{"compound": "water molecule taken up intact or as two OH groups by a loosely packed amorphous InGaZnO4 network of density 5.24 g/cm³", "system": "at a site beside a void where it rests at charge 0 as two hydroxyls, with O bonded to Zn at 2.11 Å, In at 2.19 Å, Zn at 2.23 Å, and O bonded to Zn at 1.95 Å, Zn at 1.95 Å", "method": "r²SCAN", "remark": "a learned potential made the glass; not checked against measurements, and a related check on crystals missed; one site in one model", "E_2OH − E_molecule [eV]": -0.12}